non-crystalline InGaZnO4 formed by cooling at 3 kelvin per picosecond, Ga atom (bonded to 4 O; 3.00 Å from the defect) at interstitial H (charge -1; as H on metal; nearest metals Zn at 1.6 Å, Zn at 1.8 Å, Ga at 3.0 Å, Zn at 3.4 Å and Zn at 3.4 Å)
functional: HSE06 on r2SCAN geometries
remark: such values missed their lab check; a learned potential made the glass; usually not the lowest form at this charge; includes a lasting rearrangement of the glass
quadrupole coupling C_Q of ⁷¹Ga: -20.1 MHz